## KMnP2S7 in C2
DFT-PBE results
remark: doubtful: the average over energy may be far from the value at the Fermi level itself, and can even change the other way
spin polarisation near the Fermi level: 84.72 %

## K4NiFe2O6 in C2/m
PBE+U results
lattice constant a: 9.140 Å
lattice constant b: 6.226 Å
lattice constant c: 8.013 Å
β of the conventional cell: 90.80 °

## TaSbO5 in I4mm, at 4 GPa
DFT-r2SCAN results
lattice constant a: 5.270 Å
lattice constant c: 9.016 Å
density: 5.076 g/cm³
mean distance to the nearest neighbour: 1.879 Å
shortest distance from Sb to its first shell of neighbours: 1.895 Å
longest distance from Sb to its first shell of neighbours: 1.896 Å

## Ga4TeSe3 in P3m1
r2SCAN+rVV10 results
hole mass (harmonic mean over directions): 0.219 m_e

## Sn2SiGeO8 in Pmmm, -1% (001) biaxial strain
PET-OMat-S+D3(BJ) (machine-learned potential) results
volume: 10.5 Å³/atom

## GaAl4P4As in R3m
SevenNet-0 (machine-learned potential) results
formation energy: -0.57 eV/atom

## WMo in Amm2, uniaxial strain ∥ [010]: +1.5%
DFT-PBEsol results
volume: 15.6 Å³/atom

## V2S5 (vanadium pentasulfide) in I4/mmm, at a pressure of 1.5 GPa
PET-MAD-S 1.6 (machine-learned potential) results
volume: 27.9 Å³/atom

## SiPb in P63mc, at a pressure of 2 GPa
DFT-r2SCAN results
lattice constant a: 4.316 Å
lattice constant c: 7.111 Å
density: 6.811 g/cm³
mean distance to the nearest neighbour: 2.648 Å

## Ac2ZnSn in Fm-3m, +1% biaxial strain in (001), no Poisson relaxation
DFT-PBEsol results
remark: without LO-TO splitting
highest zone-center phonon: 110 cm-1

## Sb2Cr4O11 in C2/m
DFT-r2SCAN results
largest spin moment on one atom: 2.260 μB

## BaFCl in P4/nmm
DFT (LDA) results
hole mass (harmonic mean over directions): 1.374 m_e